Calculated properties

compound	symmetry	theory	remark	energy of mixing from PtPd3 and PtFe3 in the Pm-3m structure [meV/atom]
PtFe2Pd	P4/mmm	DFT (r2SCAN)	doubtful: the cell and its end members may not have kept one structure	-129.6